DFT results

Compound; Space group; Method; Mean density of states in a window of roughly ±0.2 eV centred on E_F [states/eV per atom]
hexagonal ZrReSi (zirconium rhenium silicide); No. 189; GGA-PBEsol; 0.280